{"formula": "Fr2Li3I4Br", "sg": "C2/m", "xc": "DD-RSH-CAM", "calculated band gap [eV]": 6.30}
{"formula": "AlInO2Cl2", "sg": "#25", "xc": "optB88-vdW", "calculated smallest direct gap [eV]": 3.286}
{"formula": "LiInTe2 (lithium indium ditelluride)", "sg": "#166", "xc": "PBEsol", "density of states within about 0.2 eV of the Fermi level [states/eV per atom]": 0.292, "mean Fermi velocity [10⁵ m/s]": 3.510, "shear modulus (Hill average) [GPa]": 20.35, "Young's modulus (Hill average) [GPa]": 51.00, "elastic constant C11 [GPa]": 70.58, "elastic constant C12 [GPa]": 24.93}
{"formula": "Mg3CdO2S2", "sg": "C2", "case": "on the lattice of Mg3ZnO2S2", "xc": "HSE06", "calculated smallest direct gap [eV]": 3.234}
{"formula": "LiCaZrAu", "sg": "#216", "xc": "WC+SOC", "calculated band gap [eV]": 0.00}
{"formula": "Ag3BiTe4", "sg": "#139", "xc": "PET-OMat-S (machine-learned potential)", "volume [Å³ per atom]": 27.7}
{"formula": "Cs4Pt2S2TeSe", "sg": "#8", "xc": "PBEsol", "remark": "doubtful", "electron effective mass [electron masses]": 0.87}
{"formula": "Mg4RhAg", "sg": "#123", "xc": "r2SCAN", "density of states within about 0.2 eV of the Fermi level [states/eV per atom]": 0.264}
{"formula": "rhombohedral diarsenic tritelluride", "case": "+1.6% biaxial strain in the (0001) plane", "xc": "r2SCAN+rVV10", "calculated band gap [eV]": 0.16, "experiment": "unstrained As2Te3 (monoclinic, C2/m): band gap = 1.0 eV (0 K)"}
{"formula": "AgInTe2O8", "sg": "#12", "case": "+3% biaxial strain in the (001) plane", "xc": "PBEsol", "remark": "doubtful: it relaxed to a cell whose proportions differ from the given one's by over 8%", "lowest optical phonon at the zone centre (negative if imaginary) [cm⁻¹]": 54.37}
{"formula": "CuHg2GaS4", "sg": "I-4", "xc": "PBEsol+U", "remark": "doubtful: the gap is so narrow that the bands may be inverted", "electron effective mass [electron masses]": 0.04}
{"formula": "ordered AlP0.75As0.25", "sg": "#121", "xc": "GFN1-xTB (tight binding)", "shear modulus (Hill average) [GPa]": 36.04, "Young's modulus (Hill average) [GPa]": 92.16, "elastic constant C11 [GPa]": 101.0, "elastic constant C12 [GPa]": 53.56, "elastic constant C13 [GPa]": 53.60, "elastic constant C33 [GPa]": 100.6}
{"formula": "CuIn", "sg": "#191", "xc": "SOGGA", "remark": "without LO-TO splitting", "highest zone-center phonon [cm⁻¹]": 226}
{"formula": "Y2Pt2Au", "sg": "Immm", "xc": "HSE06", "remark": "doubtful: the average over energy may be far from the value at the Fermi level itself, and can even change the other way", "density of states within about 0.2 eV of the Fermi level [states/eV per atom]": 0.352}
{"formula": "CuAlSeTe", "sg": "#9", "xc": "r2SCAN+SOC", "formation energy [eV per atom]": -0.57}
{"formula": "LiZn2AlS4", "sg": "#121", "xc": "PBEsol", "volume [Å³ per atom]": 19.3}